DFT results

TlHCl2 (space group P21/m) was studied in rVV10, where its heat of formation equals -0.87 eV per atom.

The (010) face of marcasite-type osmium ditelluride (6.4 Å slab) was studied in N12, where its electron affinity χ equals 4.35 eV.